Calculated properties

| Crystal | System | Functional | Remark | Result |
|---|---|---|---|---|
| chlorine substituting for oxygen in amorphous indium gallium zinc oxide (In:Ga:Zn = 2:1:2) | site mean | DD-PBE0 + transition-state theory with r²SCAN prefactors | a learned potential made the glass; not checked against measurements; a lower hop is often missed; one hop doesn't show how mobile it is | log₁₀(k/s⁻¹) for the lowest-barrier Cl hop to another site, q = +1, 100 °C -6.1; log₁₀(k/s⁻¹) for the lowest-barrier Cl hop to another site, q = +1, 250 °C -0.8; log₁₀(k/s⁻¹) for the lowest-barrier Cl hop to another site, q = +1, 400 °C 2.1 |
| fluorine interstitial (F_i) in a-In-Ga-Zn-O with In:Ga:Zn = 1:1:2 | site mean | HSE06 (relaxed in HSE06) + transition-state theory with r²SCAN prefactors | a learned potential made the glass; not checked against measurements; a lower hop is often missed; one hop doesn't show how mobile it is | log₁₀(k/s⁻¹) for the lowest-barrier F hop to another site, q = -1, 100 °C -2.1; log₁₀(k/s⁻¹) for the lowest-barrier F hop to another site, q = -1, 250 °C 2.2; log₁₀(k/s⁻¹) for the lowest-barrier F hop to another site, q = -1, 400 °C 4.5 |
| interstitial O₂ molecule in a-InGaZnO of composition In:Ga:Zn = 1:2:1 | mean across sites adjacent to voids | DD-PBE0 + transition-state theory with r²SCAN prefactors | a learned potential made the glass; not checked against measurements; it may sooner change its charge at most sites; a lower hop is often missed; one hop doesn't show how mobile it is | decimal logarithm of the lowest-barrier O₂ hopping rate per second at 100 °C, charge 0 -13.7; decimal logarithm of the lowest-barrier O₂ hopping rate per second at 250 °C, charge 0 -6.2; decimal logarithm of the lowest-barrier O₂ hopping rate per second at 400 °C, charge 0 -2.1 |
| amorphous indium antimony oxide (In:Sb = 5:1 in atomic ratio) with interstitial hydrogen | site mean | HSE06 + transition-state theory with r²SCAN prefactors | a learned potential made the glass; not checked against measurements; in r2SCAN it would probably ionise first at some sites | base-10 logarithm of the transition-state-theory rate (per second) of the lowest-barrier H hop between metal neighbors, q = -1, 100 °C 5.8; base-10 logarithm of the transition-state-theory rate (per second) of the lowest-barrier H hop between metal neighbors, q = -1, 250 °C 7.8; base-10 logarithm of the transition-state-theory rate (per second) of the lowest-barrier H hop between metal neighbors, q = -1, 400 °C 9.0 |
| vacant O site in amorphous In–Ga–Zn oxide (In:Ga:Zn = 5:1:6) | site mean | HSE06 + transition-state theory with r²SCAN prefactors | a learned potential made the glass; not checked against measurements; leaves out hops that are too fast for the theory, which lowers the mean | lg(k/s⁻¹) of lowest-barrier vacancy hopping at 250 °C in charge state +2 7.8; lg(k/s⁻¹) of lowest-barrier vacancy hopping at 400 °C in charge state +2 8.9 |
| an O vacancy in amorphous In-Ti oxide (In:Ti = 5:1) | mean over sites | r²SCAN + transition-state theory | a learned potential made the glass; not checked against measurements | lg(k/s⁻¹) of lowest-barrier vacancy hopping at 100 °C in charge state +2 5.5; lg(k/s⁻¹) of lowest-barrier vacancy hopping at 250 °C in charge state +2 7.6 |
| interstitial O in amorphous InGaZnO4 (cooled at 270 K/ps) | mean over sites | HISS + transition-state theory with r²SCAN prefactors | a learned potential made the glass; not checked against measurements; it may sooner change its charge at some sites; a lower hop is often missed | log10 Γ for the lowest-barrier hop of the extra oxide ion, Γ in s⁻¹, q = -2, 100 °C 0.7; log10 Γ for the lowest-barrier hop of the extra oxide ion, Γ in s⁻¹, q = -2, 250 °C 4.2; log10 Γ for the lowest-barrier hop of the extra oxide ion, Γ in s⁻¹, q = -2, 400 °C 6.1 |